[HSE06] V_Si near the nitrided SiO2/4H-SiC interface on the polar faces, 5.8 Å into the 4H-SiC from interface 1, the Si face, (0001), of 4H-SiC against nitrided SiO2, at a site bonded to 4 C (remark: one site in one model; shallow levels aren't counted; the defect moves or rebonds away from this site; includes a wider rearrangement of the stack): thermodynamically stable charge state with EF at the 4H-SiC valence band maximum = 2 e, lowest-formation-energy charge state at the 4H-SiC conduction band minimum = -2 e
[LAK on r²SCAN geometries] amorphous In-Ga-Zn-O (In:Ga:Zn = 2:3:1), O atom (bonded to 1 In and 2 Ga at 1.84 to 2.08 Å), undefected host, quenched structure no. 5 (remark: such values missed their lab check; a learned potential made the glass): nuclear quadrupole coupling constant C_Q of ¹⁷O = 2.84 MHz
[r2SCAN] Mo (Im-3m, #229), pair of substitutional Cu and S atoms on the Mo sublattice, 108 atoms in the defect-free supercell: d(Cu–S) in the lowest-energy structure found = 3.06 angstrom
[RPBE//rev-vdW-DF2] decomposition of AlH(CH3)2* to AlH(CH3)* + CH3* on N(CH3)2-covered Al/Sc-terminated Al3Sc(111) at 4.3 N(CH3)2/nm², simulation cell of 1.16 nm² in the surface plane (remark: this method puts whole depositions too far uphill; the layer rearranges into a higher form than its reference, and a lower one may exist): ΔrE for separately adsorbed species = -0.17 eV
[optB86b-vdW on r²SCAN geometries] CoSi2 (Fm-3m), Nb on Si's site (remark: not checked against measurements): Nb impurity formation energy, referenced to bulk Nb and bulk Si = 0.49 eV
[LAK on r²SCAN geometries] amorphous In-Ga-Zn-O (In:Ga:Zn = 1:3:6), Zn atom (bonded to 4 O; 3.49 Å from the defect) at an O vacancy (charge +2; the missing O was bonded to 2 Ga and 1 Zn; nearest metals Ga at 2.0 Å, Zn at 2.5 Å, Zn at 3.1 Å, Ga at 3.2 Å and Zn at 3.4 Å) (remark: such values missed their lab check; a learned potential made the glass; includes a lasting rearrangement of the glass): ⁶⁷Zn quadrupole coupling C_Q (eQV_zz/h) = 15.2 MHz
[LAK with a full core hole on r²SCAN geometries] amorphous indium-gallium oxide (2:1 In:Ga), O atom (neighbours Ga at 2.04 Å (which has 6 O), In at 2.12 Å (5 O), In at 2.19 Å (6 O), In at 2.26 Å (7 O)), pristine structure from quench run 2, 1 eV line broadening, absolute energy scale set by the measured peak of ZnO (remark: such values missed their lab check; a learned potential made the glass): oxygen K-edge XAS onset (0.25 Mb cross-section threshold) = 532.13 eV, O K-edge XAS centroid (528–548 eV) = 538.11 eV, O K-edge XANES peak energy (peak 1 of 3) = 534.5 eV, O K-edge absorption peak energy (2nd of 3 peaks) = 538.9 eV, energy of the 3rd of 3 peaks in the O K-edge XAS spectrum = 540.8 eV
[r²SCAN ΔSCF on r²SCAN+rVV10 geometries] bare Cu2O(111), surface Cu atom (bonded to O, and to S of the adsorbate; 0.6 Å below the adsorbate-free surface's top heavy atom) beside intact adsorbed EtSH, coverage 0.81 per nm² (remark: its lab check passed, but had no case like this; another termination may be more stable; the surface is metastable, as it has a lower form; its calibration, in a metal, may not carry over; less sure for a transition metal in a compound): binding energy Eb of the copper 2p3/2 level with respect to the vacuum level of the surface without adsorbates (calibrated to one measured line) = 938.21 eV
[PBEsol on HSE06 geometries] 2H-AlN, Zr(Al) center, charge q = -1, electron spin 1, symmetry ≈ C_3v: spin population summed over all Al atoms = 0.53 electrons, spin population summed over all N atoms = 0.52 electrons, spin population summed over all Zr atoms = 0.96 electrons
[LAK on r²SCAN geometries] amorphous gallium-zinc oxide (2:1 Ga:Zn), O atom (bonded to 2 Ga and 2 Zn; 3.64 Å from the defect) at interstitial H (charge -1; as H on metal; nearest metals Ga at 1.6 Å, Zn at 2.1 Å, Zn at 2.8 Å, Ga at 2.9 Å and Zn at 3.5 Å) (remark: such values missed their lab check; a learned potential made the glass; usually not the lowest form at this charge; includes a lasting rearrangement of the glass): nuclear quadrupole coupling constant C_Q of ¹⁷O = 2.97 MHz
[RPBE//rev-vdW-DF2] the reaction Al(N(CH3)2)(dmap)* → Al(dmap)* + N(CH3)2* on Al-terminated Ni2Al3(10-11), dmap: 1-dimethylamino-2-propoxide (remark: this method puts whole depositions too far uphill): ΔrE for separately adsorbed species = -0.22 eV
[RPBE//r²SCAN+rVV10] fivefold-coordinated site on the α-AlF3 (01-12) surface, reaction Al* + 3 F* + 2 Htfac(g) → Al vacancy + AlF(tfac)2(g) + 2 HF(g) (tfac = trifluoroacetylacetonate) at a top Al atom (originally bonded to 5 F), lateral cell area of 1.92 nm² (remark: r2SCAN+rVV10 missed its lab check on which materials etch): overall ΔE per removed atom = 2.79 eV
[r²SCAN+rVV10] 16-formula-unit rock-salt MgO supercell with 1 Nb_Mg and 3 Li_Mg, lowest arrangement found, stress-free, space group Fmm2, pseudocubic axes a ≤ b ≤ c (remark: this method missed its lab check): soft-mode frequency (E ∥ a) = 264 1/cm, soft phonon frequency for polarization along b = 236 1/cm, ω_soft (E ∥ c) = 236 1/cm, ratio of the soft-mode dielectric strength to the ionic permittivity along a = 0.13, fraction of the b-axis ionic permittivity due to the soft mode = 0.14, soft-mode fraction of the ionic dielectric constant along c = 0.14
[r²SCAN with semicore states] amorphous Ga-Zn oxide (Ga:Zn = 1:1), Zn atom (bonded to 4 O at 1.88 to 2.28 Å), defect-free, quenched sample 4 (remark: such values missed their lab check; a learned potential made the glass): ⁶⁷Zn quadrupole coupling C_Q (eQV_zz/h) = 35.6 MHz
[HSE06] monoclinic ZrO2 (P21/c, #14), Mo(Zr) center, charge -1, spin 3/2, about C1 symmetry, nucleus: O with 3 Zr at 2.13 to 2.26 Å and 1 Mo at 2.22 Å, 2.22 Å from the atom with the most spin: ¹⁷O A-tensor eigenvalue of smallest magnitude = -0.84 MHz, ¹⁷O A-tensor eigenvalue of intermediate magnitude = -4.61 MHz, oxygen-17 hyperfine interaction tensor eigenvalue farthest from zero = -5.14 MHz, core-polarisation term of the isotropic ¹⁷O HFCC = 1.07 MHz
[rev-vdW-DF2] bond scission of adsorbed CH3N(CH2)CH2 that gives CH3N(CH)CH2* and H* on platinum (111): C-H bond length in the transition state (breaking bond) = 1.39 angstrom, TS imaginary mode frequency with a frozen slab (absolute value) = 653 1/cm, net charge on the adsorbate at the saddle point (Bader partitioning) = 0.23 e, ZPE difference between transition state and initial state = -0.20 eV
[PW6B95-D3(BJ)//ωB97X-D3(BJ)] protolysis reaction TaF5(g) + CH3C(O)OH(g) → Ta(CH3C(O)O)F4(g) + HF(g) (remark: the same calculation in ωB97M-V missed its lab check on activation energies; the saddle lies below the separated products): enthalpy barrier at 298 K with respect to the free reactants on the singlet potential energy surface = -19.1 kJ mol⁻¹
[transition-state theory with Eckart tunneling on ωB97M-V//ωB97X-D3(BJ)] AlH(CH3)(OH) + H2O → AlH(OH)2 + CH4 (gas-phase protonolysis) (remark: this method missed its lab check on rates; overstated, as the saddle lies below the reactants): log10 k_HPL at 100 °C (k in cm³/molecule/s) = -13.1, log10 k_HPL at 200 °C (k in cm³/molecule/s) = -13.2, log10 k_HPL at 300 °C (k in cm³/molecule/s) = -13.1, log10 k_HPL at 400 °C (k in cm³/molecule/s) = -13.1
[PBEsol ΔSCF on r²SCAN+rVV10 geometries] clean (110) surface of GaAs, C atom (bonded to 3 H and N; C-N 1.45 Å; one of 6 alike) of intact adsorbed Sn(NMe2)4, adsorbed at a surface density of 0.74 × 10¹⁴ per cm² (remark: not checked against measurements; partly dissociated, with a bond stretched by over 18%): C 1s binding energy shift with respect to C bound to 3 H and one N in gas-phase TDMASn = -0.19 eV
[harmonic transition-state theory on r²SCAN+rVV10//rev-vdW-DF2] reaction Co(iPr-amd)2* → Co(iPr-amd)* + iPr-amd* on Co/Si-terminated CoSi(100) precovered with 14.1 Si per nm², 1.56 nm² cell, iPr-amd: N,N'-diisopropylacetamidinate (remark: the same calculation in rev-vdW-DF2 missed its lab check on clean surfaces' barriers; the barrier may be far too high, as the path may not begin at the reactant's lowest pose; the energy of spin polarization is rev-vdW-DF2's; the path may rise further; only an estimate, as no saddle converged; the slab's lower magnetic state isn't used; may be too fast, as any rise to the separated fragments isn't counted; may be off by tenths of an eV, from the treatment of spin; may be bound too weakly, as this method favours another spin): decadic logarithm of the forward rate coefficient in s⁻¹ at 200 °C = 4.7, decadic logarithm of the forward rate coefficient in s⁻¹ at 300 °C = 6.1, decadic logarithm of the forward rate coefficient in s⁻¹ at 400 °C = 7.1
[r²SCAN + T-matrix and Boltzmann transport] β-Si3N4 (P63/m, #176), Fe(i) center, 300 K, defect conc. 1E20/cm3, q = +2, 4 unpaired e⁻, relaxation-time approx., excl. free-carrier scattering (remark: this method missed its lab check on dopants that give free carriers; the defect's scattering is probably a little low; leaves out scattering by the defect's spin or reorientation; this method makes the pure crystal's conductivity far too high; rough, as an atom is too loosely held to be harmonic): frequency at which the cumulative κL reaches 50% of its total = 4.9 THz, MFP at the 50% point of the phonon thermal conductivity accumulation function = 160 nm
[ωB97M-V/SMD//B3LYP-D4] the aqueous cleavage of the Si-N bond of Si(NH2)3-NHBH2 (a cluster model of SiBN) by water (helped by H3PO4), 3 further explicit waters, etchant at 1 mol/L, an alternative to the lowest path found, associative path (remark: this method missed its lab check; ωB97M-V's Si-N barriers are far below those from measured etch rates): Δ‡G at 25 °C (greatest increase from the reactants or any preceding local minimum) = 95.8 kJ mol⁻¹
[HISS] C on Si's site near the interface of Si4O5N2 on Si(001), 1.5 Å into the amorphous Si4O5N2 from interface 2, at a site bonded to 1 N + 3 O (remark: one site in one model; shallow levels aren't counted): single stable charge state over the full range of EF in the Si gap = 0.00 e
[DD-RSH-CAM] c-BN, Sc(B) center: shortest Sc–N bond length, q = +1 = 1.86 angstrom, off-center displacement of Sc (charge state +1) = 0.16 angstrom, shortest Sc–N bond length, q = 0 = 1.87 angstrom, off-center displacement of Sc (charge state 0) = 0.02 angstrom